Ge hopping between interstitial positions in MgO (magnesium oxide) (+2 charge state) was studied in r²SCAN, where its 3D migration barrier equals 1.75 eV.

S hopping between interstitial positions in ZnSe (zinc selenide) (neutral) was studied in r²SCAN, where its 3D migration barrier equals 0.28 eV.